Calculated properties

Ti6CuRu2Zn3 in Cmmm | r2SCAN | average distance d_avg from Cu to the 8 nearest atoms 2.655 angstrom
Sm6Zn2CuAl3 in Cmmm | PBEsol | average distance d_avg from Cu to the 8 nearest atoms 3.085 angstrom
Sr2Cu3AgTe4 in C222 | HSE06 | average distance d_avg from Cu to the 8 nearest atoms 2.848 angstrom
Ta10CoCu in C2/m | r2SCAN | average distance d_avg from Cu to the 8 nearest atoms 2.790 angstrom | average distance d_avg from Co to the 8 nearest atoms 2.751 angstrom